Calculated properties

r²SCAN run on rhombohedral SnZnO3 (space group R32, rhombohedral), at 2.5 GPa finished: mean electron effective mass = 0.23 electron masses